Calculated properties

DFT-r2SCAN run on TiV3O8 (Immm) finished: average distance d_avg from Ti to the 6 nearest atoms = 1.955 angstrom
mBEEF run on triclinic Ni₂Zr₆Si₅Ge (P1, no. 1), close dopant pair finished: DOS within ~0.4 eV of E_F = 0.466 states/eV per atom
DFT-PBEsol run on tetragonal GaZn₂Ru₄Ge (P4/mmm, no. 123), neutral germanium-on-ruthenium antisite, 32-atom simulation cell finished: DOS within ~0.4 eV of E_F = 0.860 states/eV per atom
SevenNet-l3i5 (machine-learned potential) run on Fe2PtB2 (P4/mbm) finished: cell volume per atom = 10 Å3/atom
DFT-PBEsol run on tetragonal Ni₅PdPtFe (P4/mmm, no. 123), cobalt substituting for nickel (next to 4 Fe and 8 Ni), substituted fraction x = 1/20 finished: DOS within ~0.4 eV of E_F = 1.174 states/eV per atom, spin polarization near the Fermi level = -43.01 %, total magnetic moment per cell = 26.68 Bohr magnetons, maximum site-projected spin moment = 2.845 Bohr magnetons
HSE03 run on half-Heusler BiPdYb (110), 11.7 Å slab (remark: doubtful) finished: DOS within ~0.2 eV of E_F = 0.656 states/eV per atom
PET-OMat-S (machine-learned potential) run on Ti6PtGe2 (P-62m), neutral Ge vacancy, 27-atom cell, from the pure elements finished: ΔE_f = 3.5 eV
DFT-PBEsol run on cubic OsV (Pm-3m, no. 221), neutral vanadium monovacancy, 32-atom simulation cell finished: DOS within ~0.4 eV of E_F = 1.068 states/eV per atom
r2SCAN-L run on monoclinic In₄Bi₃LaO₁₂ (Pm, no. 6) (remark: doubtful: it includes the strain energy of another functional's geometry) finished: formation energy per atom = -1.8 eV/atom
DFT-r2SCAN run on orthorhombic PdLa₃ (Cmcm, no. 63), neutral palladium monovacancy, 24-atom simulation cell finished: average outward relaxation of the first-neighbor shell around the defect = -0.022 angstrom, maximum host-atom displacement = 0.110 angstrom
SCAN run on γ-Ta₂Ba₄O₉ (P6₃/m, no. 176), bismuth substituting for barium (site 3 of 3), substituted fraction x = 1/8 finished: total magnetic moment per cell = 1 Bohr magnetons, maximum site-projected spin moment = 0.401 Bohr magnetons
DFT-r2SCAN run on rhombohedral Ni₂Co₃Fe₂ (11-20) (R3m, no. 160), 4.9 Å slab finished: DOS within ~0.2 eV of E_F = 0.793 states/eV per atom, spin polarization near the Fermi level = -61.61 %, maximum site-projected spin moment = 3.268 Bohr magnetons
vdW-DF3-opt1 run on tetragonal Cd₂OS (110) (I-42d, no. 122), 5.8 Å slab finished: electron affinity = 4.7 eV
DFT-HSE06 run on cubic AgLuCs₂F₆ (110) (Fm-3m, no. 225), 6.4 Å slab finished: calculated bandgap = 4.9 eV
DFT-HSE06 run on tetragonal Cu₅Ta (101) (P4/mmm, no. 123), 7.8 Å slab (remark: doubtful: it includes the strain energy of another functional's geometry) finished: surface energy σ = 1.8 J m-2
DFT-r2SCAN run on Co5B2P (Fmmm) finished: lattice constant a = 7.697 angstrom, lattice constant b = 7.698 angstrom, c lattice constant = 9.856 angstrom
DFT-PBEsol run on trigonal PdZrAs (P31m, no. 157), bismuth substituting for arsenic (next to 3 Pd and 6 Zr), substituted fraction x = 1/9 (remark: doubtful: the average over energy may be far from the value at the Fermi level itself, and can even change the other way) finished: DOS within ~0.4 eV of E_F = 0.596 states/eV per atom
DFT (LDA) run on ScAgTe2 (P2/m) finished: calculated direct gap E_g,dir = 0.574 eV
DFT-r2SCAN run on monoclinic Sr₂SiS₄ (P2₁/m, no. 11), iodine substituting for sulfur (site 2 of 3), substituted fraction x = 1/16 finished: substitution energy = 1.7 eV
MACE-MPA-0 (machine-learned potential) run on orthorhombic Pt₃BaAs (Cmcm, no. 63) finished: formation energy per atom = -0.6 eV/atom
PET-OMat-S (machine-learned potential) run on Mn2Fe3Ni2 (C2/m), (100) surface, 4.9 Å film (remark: not the ground state) finished: surface energy σ = 2.4 J m-2
DFT-PBEsol run on Lu3TeSe2H3 (R32) finished: compression modulus = 88 GPa
DFT-HSE06 run on orthorhombic Ni₂Pt₃Co₃ (100) (Immm, no. 71), 3.6 Å slab (remark: doubtful: it includes the strain energy of another functional's geometry) finished: surface energy σ = 1.8 J m-2
DFT-PBEsol run on rhombohedral TlLaSeTe (11-20) (R3m, no. 160), 6.7 Å slab finished: surface energy σ = 0.6 J m-2
DFT-PBEsol run on rhombohedral BiYO₃ (10-11) (R-3, no. 148), 9.8 Å slab finished: surface energy σ = 0.8 J m-2
DFT-PBEsol run on MoInO4 (P21/c) finished: total magnetic moment per atom = 0.2 μB/atom
DFT-r2SCAN run on Hf4Ti2Al3C3 (C2/c), neutral Al-on-Ti antisite, 24-atom cell finished: DOS within ~0.4 eV of E_F = 0.360 states/eV per atom
DFT-r2SCAN run on Hg2SeTe (I-42d) finished: cell volume per atom = 33 Å3/atom
rev-vdW-DF2 run on monoclinic Ge₆TeS₅ (Cm, no. 8) finished: cell volume per atom = 23 Å3/atom
DFT-r2SCAN run on trigonal BiMnCsCl₆ (11-20) (P312, no. 149), 13.7 Å slab finished: surface energy σ = 0.2 J m-2
HISS run on HfMo2N3 (P6322), (10-10) surface, 13.0 Å film finished: DOS within ~0.2 eV of E_F = 0.218 states/eV per atom
DFT-PBEsol run on monoclinic ZrCr₂S₄ (C2/m, no. 12) finished: formation energy per atom = -1.0 eV/atom